{"formula": "single Ru adatom on Cu(100) with Ge in a quarter of its top layer", "xc": "r²SCAN+rVV10", "remark": "the adatom is metastable, as it's lower once it enters or rearranges the surface; functionals disagree on its spin; the added element's arrangement is assumed", "energy change on exchange with a surface atom [eV]": -1.475}